First-principles data

Task: estimate the r2SCAN result for Pd<sub>3</sub>NiSb<sub>8</sub> (#148).
Answer: absolute value of the nuclear quadrupole coupling constant of palladium 38.9 MHz and highest nuclear quadrupole resonance frequency of palladium 11.4 MHz

Task: estimate the r²SCAN+rVV10 result for Ni<sub>3</sub>Ta<sub>4</sub>Te<sub>16</sub> (#12).
Answer: (ρλ)_max (worst transport axis) 507 ×10⁻¹⁶ Ω m²

Q: What does r²SCAN+rVV10 give for Au<sub>2</sub>Na<sub>3</sub>KSb<sub>2</sub> (#6)?
A: The principal component of the electric field gradient at the potassium site is -1.13 ×10²¹ V/m², the EFG asymmetry parameter η at the K site is 0.17, the absolute value of the nuclear quadrupole coupling constant of potassium is 1.64 MHz and the highest nuclear quadrupole resonance frequency of potassium is 0.825 MHz.

Task: estimate the HSE06 result for CeCaLiCl<sub>6</sub> (#163).
Answer: calculated minimum direct energy gap 4.81 eV

Q: What does r2SCAN give for Sn<sub>4</sub>PtRh (#123)?
A: The interband ε<sub>2</sub> at 0.5 eV is 31, the interband ε<sub>2</sub> at 0.75 eV is 24, the interband ε<sub>2</sub> at 1 eV is 22, the interband ε<sub>2</sub> at 1.25 eV is 21, the interband ε<sub>2</sub> at 1.5 eV is 20 and the interband ε<sub>2</sub> at 2 eV is 19.

Q: What does r2SCAN give for Zr<sub>2</sub>N (#164)?
A: The magnetic moment at the Zr site is 0.08 μB.

Task: estimate the r2SCAN result for CuRh<sub>5</sub>V<sub>4</sub> (#123).
Answer: cell volume per atom 13.4 A^3/atom

Q: What does r²SCAN+rVV10 give for CsRbNpBr6 (P-31c)?
A: The N<sub>v</sub> at 300 K is 4.2e+20 cm^-3, the VB1–VB2 splitting in the spin channel of the VBM is 0.00 eV and the E<sub>VBM</sub> − E<sub>VBM</sub>(opposite spin) is 0.48 eV.